Task: estimate the r2SCAN+rVV10 result for a parallel bilayer of BN sliding from Ab Bc to Ab Ca stacking (at +1% biaxial strain, sites lettered from the bottom, anions in capitals) (remark: not checked against measurements).
Answer: energy per unit length of a shear soliton (FK model) 0.757 eV/nm, tensile-type domain boundary energy (Frenkel-Kontorova) 1.187 eV/nm and tensile domain-wall width w from the Frenkel-Kontorova (FK) model 10.51 nm

Q: What does optB86b-vdW give for R-stacked bilayer MoSe2 sliding from the AbA BcB to the AbA CaC configuration (at -2% biaxial strain, sites lettered from the bottom, anions in capitals) (remark: not checked against measurements; sensitive to the choice of valence shells)?
A: The energy per unit length of a shear soliton (FK model) is 0.936 eV/nm, the tensile-type domain boundary energy (Frenkel-Kontorova) is 1.488 eV/nm and the tensile domain-wall width w from the Frenkel-Kontorova (FK) model is 6.60 nm.

Q: What does rev-vdW-DF2 give for 2L α-In2Se3 (tetrahedral sides outward, AbBcA/BaCcB → AbBcA/CbAaC sliding) (at -4% biaxial strain, sites lettered from the bottom, anions in capitals) (remark: not checked against measurements; a layer's own planes slip at some shifts, so it may keep its form only by symmetry; sensitive to the choice of valence shells)?
A: The energy per unit length of a shear soliton (FK model) is 0.629 eV/nm, the tensile-type domain boundary energy (Frenkel-Kontorova) is 1.204 eV/nm and the tensile domain-wall width w from the Frenkel-Kontorova (FK) model is 6.91 nm.

Task: estimate the r2SCAN+rVV10 result for an antiparallel SnS2 homobilayer switching from AbC AcB to AbC BaC stacking by interlayer sliding (sites lettered from the bottom, anions in capitals) (remark: not checked against measurements).
Answer: energy per unit length of a shear soliton (FK model) 0.736 eV/nm, tensile-type domain boundary energy (Frenkel-Kontorova) 1.197 eV/nm and tensile domain-wall width w from the Frenkel-Kontorova (FK) model 6.32 nm